According to optB88-vdW//rev-vdW-DF2, SiHCl adspecies on the Si termination of NiSi₂(111) (remark: the same calculation in rev-vdW-DF2 missed its lab check) has a formation energy (against SiH4(g), HCl(g) and H2(g)) of -1.19 eV.

At the r2SCAN+rVV10//rev-vdW-DF2 level, SiCH₃ adsorbed on the Mo(110) surface (remark: the same calculation in rev-vdW-DF2 missed its lab check) shows a formation energy (against CH4(g), SiH4(g) and H2(g)) of -1.45 eV.

At the DFT-r2SCAN level, substitutional F at the O site in a-InGaZnO with In:Ga:Zn = 2:1:1 (at an O site originally bonded to Zn at 1.97 Å, In at 2.16 Å, In at 2.18 Å, In at 2.26 Å, Fermi level at the conduction band minimum, against ½F2 and ½O2) (remark: a learned potential made the glass; not checked against measurements; one site in one model) shows a formation energy (charge +1) of -1.41 eV and a formation energy (charge -1) of 0.42 eV.

At the RPBE//rev-vdW-DF2 level, CH₃C(O)CHCC adspecies on the Si termination of CoSi₂(111) (remark: the same calculation in rev-vdW-DF2 missed its lab check; the surface itself rearranges) shows a formation energy (against CH4(g), H2O(g) and H2(g)) of 7.25 eV.

At the DFT-HSE06 level, fluorine substituting for oxygen in amorphous InGaZnO₄ generated with a cooling rate of 270 K/ps (at an O site originally bonded to Ga at 1.88 Å, Ga at 1.91 Å, Zn at 2.09 Å, In at 2.28 Å, Fermi level at the conduction band minimum, against ½F2 and ½O2) (remark: a learned potential made the glass; not checked against measurements; one site in one model; may include the glass's own relaxation; the ion has left its site, so it's more like an interstitial near a neutral vacancy; includes a lasting rearrangement of the glass) shows a formation energy (charge -1) of 0.67 eV.

At the rev-vdW-DF2 level, SiFI adsorbed on Si-terminated PtSi(011) (axes b < a < c) (remark: this method missed its lab check) shows a formation energy (against HF(g), SiH4(g), HI(g) and H2(g)) of -2.64 eV.

According to optB88-vdW//rev-vdW-DF2, atomic Sc adsorbed on Al/Sc-terminated Al3Sc(111) precovered with 10.3 N per nm² (1.16 nm² cell) (remark: the same calculation in rev-vdW-DF2 missed its lab check on clean surfaces; the surface itself rearranges; may include a further rebuilding of the surface) has a formation energy (against Sc(s)) of -1.68 eV and a change in adsorption energy from the clean surface (positive if weaker) of -2.13 eV.

According to rev-vdW-DF2, CCHC adsorbed on the Ni(111) surface (remark: this method missed its lab check) has a formation energy (against CH4(g) and H2(g)) of 4.27 eV.

At the rev-vdW-DF2 level, Rh(CH3C(O)CHC(CH2)O)(acac)2 adsorbed on Rh(111) precovered with 15.9 Si per nm² (1.57 nm² cell, acac: acetylacetonate) (remark: this method missed its lab check on clean surfaces) shows a formation energy (against Rh(s), CH4(g), H2O(g) and H2(g)) of 14.60 eV.

According to rev-vdW-DF2, TaH3 adsorbed on Si-terminated TaSi2(10-12) (remark: this method missed its lab check; the surface itself rearranges) has a formation energy (against Ta(s) and H2(g)) of -0.53 eV.

According to HISS, O-site Cl in amorphous Ga-Zn mixed oxide ([Ga]:[Zn] = 1:2) (at an O site originally bonded to Ga at 1.83 Å, Ga at 1.85 Å, Zn at 1.99 Å, Fermi level at the conduction band minimum, against ½Cl2 and ½O2) (remark: a learned potential made the glass; not checked against measurements; one site in one model; includes a lasting rearrangement of the glass) has a formation energy (charge +1) of 2.75 eV and a formation energy (charge -1) of 3.80 eV.

At the optB88-vdW//rev-vdW-DF2 level, Al bearing 2 CH₃CH(CH₂)CH₃ ligands, adsorbed on the mixed Al–Ir-terminated (110) facet of IrAl (remark: the same calculation in rev-vdW-DF2 missed its lab check) shows a formation energy (against Al(s), CH4(g) and H2(g)) of 2.66 eV.

According to rev-vdW-DF2, COH adsorbed on the (131) surface of C54-phase TiSi₂ with mixed Si/Ti termination (lattice parameters a < b < c) (remark: this method missed its lab check) has a formation energy (against CH4(g), H2O(g) and H2(g)) of 1.52 eV.

At the RPBE//rev-vdW-DF2 level, P2 adsorbed on Ru(10-15) (remark: the same calculation in rev-vdW-DF2 missed its lab check; some starts fell apart, so it may be short-lived) shows a formation energy (against PH3(g) and H2(g)) of -3.23 eV.

According to DFT-r2SCAN, an O₂_i molecule in a-In-Ga-Zn-O at an In:Ga:Zn atomic ratio of 10:1:1 (at a site beside a void where it rests at charge 0 as a triplet O2 molecule, with O bonded to Zn at 2.49 Å, and O bonded to no metal, Fermi level at the conduction band minimum, against O2 gas) (remark: a learned potential made the glass; not checked against measurements, and a related check on crystals missed; without dispersion; one site in one model; includes a lasting rearrangement of the glass) has a formation energy (charge -1) of 0.45 eV and a formation energy (charge -2) of -0.16 eV.

At the RPBE//rev-vdW-DF2 level, CHCCHCCH adsorbed on Al-terminated RuAl(100) (remark: the same calculation in rev-vdW-DF2 missed its lab check) shows a formation energy (against CH4(g) and H2(g)) of 8.11 eV.